junction between In0.3125Ga0.6875P and AlAs0.125P0.875, pseudomorphic on GaP(110) | HSE06+SOC | electron barrier from the first layer into the second: -0.264 eV | hole barrier from the first layer into the second: 0.645 eV | calculated first layer's gap: 1.669 eV | calculated second layer's gap: 2.050 eV
junction between In0.0625Ga0.9375As0.8125Sb0.1875 and AlAs, pseudomorphic on GaAs(001) | HSE06+SOC | electron barrier from the first layer into the second: 0.182 eV | hole barrier from the first layer into the second: 0.906 eV | calculated first layer's gap: 0.884 eV | calculated second layer's gap: 1.971 eV
junction between In0.3125Ga0.6875As0.5625Sb0.4375 and Al0.9375Ga0.0625Sb, pseudomorphic on Al0.9375Ga0.0625Sb(110) | HSE06+SOC (remark: a layer has next to no gap) | electron barrier from the first layer into the second: 1.289 eV | hole barrier from the first layer into the second: 0.231 eV | calculated first layer's gap: -0.020 eV | calculated second layer's gap: 1.500 eV
junction between Al0.8125Ga0.1875N and AlN, pseudomorphic on AlN(10−10) | HSE06+SOC | electron barrier from the first layer into the second: 0.324 eV | calculated first layer's gap: 5.137 eV | calculated second layer's gap: 5.635 eV
junction between KNb0.25Sb0.75O3 and KNbO3, pseudomorphic on PrScO3(001) | a dielectric-dependent hybrid+SOC (remark: this method failed a lab check: barrier for electrons) | electron barrier from the first layer into the second: 0.385 eV
junction between In0.0625Al0.3125Ga0.625N and AlN, pseudomorphic on AlN(0001) | HSE06+SOC | electron barrier from the first layer into the second: 1.303 eV | calculated first layer's gap: 3.523 eV | calculated second layer's gap: 5.636 eV
Al0.5625Ga0.4375As0.8125Sb0.1875/Ge on Ge(110) | HSE06+SOC (remark: this method failed a lab check: barrier for electrons) | electron barrier from the first layer into the second: -0.133 eV
junction between Ge and Si0.5Ge0.5, pseudomorphic on Ge(110) | HSE06+SOC | electron barrier from the first layer into the second: -0.137 eV | hole barrier from the first layer into the second: 0.314 eV | calculated first layer's gap: 0.716 eV | calculated second layer's gap: 0.893 eV
junction between Al0.75Ga0.25As0.0625Sb0.9375 and In0.1875Al0.5625Ga0.25As0.5625Sb0.4375, pseudomorphic on InAs(110) | HSE06+SOC | electron barrier from the first layer into the second: -0.586 eV | hole barrier from the first layer into the second: 0.157 eV | calculated first layer's gap: 1.360 eV | calculated second layer's gap: 0.932 eV
InAs0.6875P0.3125/In0.75Al0.25P on InP(001) | HSE06+SOC | electron barrier from the first layer into the second: 0.655 eV | hole barrier from the first layer into the second: 0.473 eV | calculated first layer's gap: 0.631 eV | calculated second layer's gap: 1.759 eV
Al0.125Ga0.875As/In0.25Al0.75P on GaP0.75Sb0.25(001) | HSE06+SOC | electron barrier from the first layer into the second: -0.199 eV | hole barrier from the first layer into the second: 0.850 eV | calculated first layer's gap: 1.485 eV | calculated second layer's gap: 2.137 eV
junction between In0.5Ga0.5As and In0.625Al0.375As, pseudomorphic on InP(001) | HSE06+SOC | electron barrier from the first layer into the second: 0.335 eV | hole barrier from the first layer into the second: 0.162 eV | calculated first layer's gap: 0.652 eV | calculated second layer's gap: 1.149 eV
junction between In0.875Al0.125As and GaSb, pseudomorphic on GaSb(001) | HSE06+SOC | electron barrier from the first layer into the second: 0.726 eV | hole barrier from the first layer into the second: -0.585 eV | calculated first layer's gap: 0.448 eV | calculated second layer's gap: 0.589 eV
NaTaO3/YScO3 on AgTaO3(001) | a dielectric-dependent hybrid+SOC (remark: this method failed a lab check: barrier for electrons) | electron barrier from the first layer into the second: 2.679 eV
β-Al0.75In0.25GaO3/β-AlGaO3 on β-Al0.75In0.25GaO3(010) | a dielectric-dependent hybrid+SOC | electron barrier from the first layer into the second: 0.562 eV | calculated first layer's gap: 5.548 eV | calculated second layer's gap: 6.134 eV
junction between CdTe and Hg0.5625Cd0.4375Te, pseudomorphic on CdTe(001) | HSE06+SOC | electron barrier from the first layer into the second: -0.672 eV | hole barrier from the first layer into the second: -0.279 eV | calculated first layer's gap: 1.266 eV | calculated second layer's gap: 0.315 eV